Calculated properties

[MACE-MPA-0 (machine-learned potential)] Ir2Mg2Si in P4/mbm, #127: isotropic shear modulus μ (Hill approximation) = 32.94 GPa, VRH-averaged elastic modulus E = 91.35 GPa, elastic stiffness constant C11 = 192.4 GPa, elastic stiffness constant C12 = 167.8 GPa, elastic stiffness constant C13 = 81.16 GPa, elastic stiffness constant C33 = 183.7 GPa
[MACE-MPA-0 (machine-learned potential)] Ag4CaP2 in Cmmm, #65: isotropic shear modulus μ (Hill approximation) = 24.76 GPa, VRH-averaged elastic modulus E = 66.96 GPa, ν_VRH = 0.352
[PET-OMat-S (machine-learned potential)] ZrHf2N2 in R3m, #160: isotropic shear modulus μ (Hill approximation) = 79.78 GPa, VRH-averaged elastic modulus E = 208.1 GPa, elastic stiffness constant C11 = 323.8 GPa, elastic stiffness constant C12 = 94.66 GPa, elastic stiffness constant C13 = 104.4 GPa, elastic stiffness constant C33 = 338.3 GPa
[HSE06] AuCs5As2 in R-3m, #166: isotropic shear modulus μ (Hill approximation) = 5.91 GPa, VRH-averaged elastic modulus E = 15.76 GPa, elastic stiffness constant C11 = 26.62 GPa, elastic stiffness constant C12 = 13.87 GPa, elastic stiffness constant C13 = 5.73 GPa, elastic stiffness constant C33 = 37.62 GPa
[PET-OMAD-S (machine-learned potential)] SrCa8Mg4 in I4/mmm: isotropic shear modulus μ (Hill approximation) = 11.08 GPa, VRH-averaged elastic modulus E = 28.03 GPa, elastic stiffness constant C11 = 39.34 GPa, elastic stiffness constant C12 = 9.10 GPa, elastic stiffness constant C13 = 11.63 GPa, elastic stiffness constant C33 = 35.90 GPa
[MACE-MPA-0 (machine-learned potential)] NbCaO3 in R3c, #161: isotropic shear modulus μ (Hill approximation) = 65.85 GPa, VRH-averaged elastic modulus E = 175.5 GPa, elastic stiffness constant C11 = 281.9 GPa, elastic stiffness constant C12 = 146.6 GPa, elastic stiffness constant C13 = 135.6 GPa, elastic stiffness constant C33 = 200.7 GPa
[PET-MAD-S 1.6 (machine-learned potential)] ordered Sn0.1Ge0.1Si0.8 in Cm, #8: isotropic shear modulus μ (Hill approximation) = 48.62 GPa, VRH-averaged elastic modulus E = 121.1 GPa, ν_VRH = 0.246, Vickers hardness H_V from an empirical formula = 7.341 GPa, polycrystalline longitudinal elastic wave velocity v_l = 6.724 km s⁻¹, transverse elastic wave velocity in the polycrystal = 3.905 km s⁻¹
[EAM (force field)] PtNi3Fe4 in I4/mmm, #139: isotropic shear modulus μ (Hill approximation) = 50.04 GPa, VRH-averaged elastic modulus E = 135.9 GPa, maximum zone-centre phonon frequency ω_max of the modelled cell = 293.9 1/cm, energy of mixing ΔE_mix (reference states: FePt and FeNi, both in space group P4/mmm) = 0.104 meV per atom, ν_VRH = 0.358, polycrystalline longitudinal elastic wave velocity v_l = 4.577 km s⁻¹
[MACE-MPA-0 (machine-learned potential)] cesium silver iron chloride in Fm-3m, #225 (remark: not the ground state): isotropic shear modulus μ (Hill approximation) = 9.36 GPa, VRH-averaged elastic modulus E = 24.85 GPa, elastic stiffness constant C11 = 34.17 GPa, elastic stiffness constant C12 = 18.89 GPa, elastic stiffness constant C44 = 10.72 GPa, ν_VRH = 0.327
[PET-OMAD-S (machine-learned potential)] GaAl7P7As in Cm: isotropic shear modulus μ (Hill approximation) = 42.15 GPa, VRH-averaged elastic modulus E = 107.6 GPa, ν_VRH = 0.276, Vickers hardness H_V from an empirical formula = 6.365 GPa
[r2SCAN] ordered Cd0.25Zn0.5Hg0.25Te in I-4, #82: isotropic shear modulus μ (Hill approximation) = 19.26 GPa, VRH-averaged elastic modulus E = 50.56 GPa, elastic stiffness constant C11 = 61.57 GPa, elastic stiffness constant C12 = 37.21 GPa, elastic stiffness constant C13 = 36.88 GPa, elastic stiffness constant C33 = 59.71 GPa
[MACE-MPA-0 (machine-learned potential)] Hf2TiSiC4 in P3m1 (remark: doubtful: it relaxed to a cell whose proportions differ from the given one's by over 8%): isotropic shear modulus μ (Hill approximation) = 27.75 GPa, VRH-averaged elastic modulus E = 78.12 GPa, elastic stiffness constant C11 = 211.3 GPa, elastic stiffness constant C12 = 171.1 GPa, elastic stiffness constant C13 = 110.7 GPa, elastic stiffness constant C33 = 139.6 GPa